r2SCAN meta-GGA predicts that Zn11FeSc in C2/m has a Drude plasma energy ħΩ_p of 2.97 eV, a r.m.s. Fermi speed of 3.93 ×10⁵ m/s, a ρλ of 24.7 ×10⁻¹⁶ Ω m², a minimum plasma energy ħω_p of 2.29 eV, a largest principal plasma frequency of 3.65 eV and a ρ_0λ along the best axis of 18.0 ×10⁻¹⁶ Ω m².
r2SCAN meta-GGA predicts that Y8NiSe4S3 in R-3m has a Drude plasma energy ħΩ_p of 2.50 eV, a r.m.s. Fermi speed of 4.21 ×10⁵ m/s, a ρλ of 36.9 ×10⁻¹⁶ Ω m², a minimum plasma energy ħω_p of 2.44 eV, a largest principal plasma frequency of 2.62 eV and a ρ_0λ along the best axis of 33.2 ×10⁻¹⁶ Ω m².
r2SCAN meta-GGA gives HfZrTiPd4As4 in Pm a Drude plasma energy ħΩ_p of 1.04 eV, a r.m.s. Fermi speed of 2.42 ×10⁵ m/s, a ρλ of 119 ×10⁻¹⁶ Ω m², a minimum plasma energy ħω_p of 0.82 eV, a largest principal plasma frequency of 1.16 eV and a ρ_0λ along the best axis of 92.7 ×10⁻¹⁶ Ω m².
r2SCAN meta-GGA gives MgIn9Bi2 in P4/mmm a Drude plasma energy ħΩ_p of 6.37 eV, a r.m.s. Fermi speed of 9.44 ×10⁵ m/s, a ρλ of 12.3 ×10⁻¹⁶ Ω m², a minimum plasma energy ħω_p of 5.51 eV, a largest principal plasma frequency of 6.75 eV and a ρ_0λ along the best axis of 11.2 ×10⁻¹⁶ Ω m².
r2SCAN meta-GGA predicts that SnAu4Pd in C2/m has a Drude plasma energy ħΩ_p of 5.84 eV, a r.m.s. Fermi speed of 8.49 ×10⁵ m/s, a ρλ of 12.7 ×10⁻¹⁶ Ω m², a minimum plasma energy ħω_p of 5.32 eV, a largest principal plasma frequency of 6.15 eV and a ρ_0λ along the best axis of 11.6 ×10⁻¹⁶ Ω m².
r²SCAN+rVV10 predicts that PtSrBaSi in R3m has a Drude plasma energy ħΩ_p of 2.88 eV, a r.m.s. Fermi speed of 3.32 ×10⁵ m/s, a ρλ of 25.4 ×10⁻¹⁶ Ω m², a minimum plasma energy ħω_p of 1.19 eV, a largest principal plasma frequency of 3.43 eV and a ρ_0λ along the best axis of 19.0 ×10⁻¹⁶ Ω m².
r2SCAN meta-GGA predicts that CaSc2Au2 in P4/mbm has a Drude plasma energy ħΩ_p of 2.73 eV, a r.m.s. Fermi speed of 2.72 ×10⁵ m/s, a ρλ of 20.8 ×10⁻¹⁶ Ω m², a minimum plasma energy ħω_p of 2.22 eV, a largest principal plasma frequency of 3.53 eV and a ρ_0λ along the best axis of 14.3 ×10⁻¹⁶ Ω m².
r2SCAN meta-GGA predicts that Fe4Ni5Rh2 in P-1 has a Drude plasma energy ħΩ_p of 4.61 eV, a r.m.s. Fermi speed of 3.69 ×10⁵ m/s, a ρλ of 12.3 ×10⁻¹⁶ Ω m², a minimum plasma energy ħω_p of 4.47 eV, a largest principal plasma frequency of 4.80 eV and a ρ_0λ along the best axis of 10.6 ×10⁻¹⁶ Ω m².
r2SCAN meta-GGA predicts that Al14GaAg in Amm2 has a Drude plasma energy ħΩ_p of 7.96 eV, a r.m.s. Fermi speed of 10.3 ×10⁵ m/s, a ρλ of 8.46 ×10⁻¹⁶ Ω m², a minimum plasma energy ħω_p of 7.74 eV, a largest principal plasma frequency of 8.28 eV and a ρ_0λ along the best axis of 8.19 ×10⁻¹⁶ Ω m².
r2SCAN meta-GGA predicts that PtCo2 in Pnma has a Drude plasma energy ħΩ_p of 5.36 eV, a r.m.s. Fermi speed of 4.29 ×10⁵ m/s, a ρλ of 9.76 ×10⁻¹⁶ Ω m², a minimum plasma energy ħω_p of 5.00 eV, a largest principal plasma frequency of 5.77 eV and a ρ_0λ along the best axis of 8.30 ×10⁻¹⁶ Ω m².
r²SCAN+rVV10 predicts that ZnC in P6_3/mmc has a Drude plasma energy ħΩ_p of 6.09 eV, a r.m.s. Fermi speed of 11.6 ×10⁵ m/s, a ρλ of 16.1 ×10⁻¹⁶ Ω m², a minimum plasma energy ħω_p of 1.11 eV, a largest principal plasma frequency of 7.42 eV and a ρ_0λ along the best axis of 10.9 ×10⁻¹⁶ Ω m².
r2SCAN meta-GGA gives Ga3PtCa in I4mm a Drude plasma energy ħΩ_p of 5.93 eV, a r.m.s. Fermi speed of 8.35 ×10⁵ m/s, a ρλ of 12.2 ×10⁻¹⁶ Ω m², a minimum plasma energy ħω_p of 5.69 eV, a largest principal plasma frequency of 6.05 eV and a ρ_0λ along the best axis of 11.3 ×10⁻¹⁶ Ω m².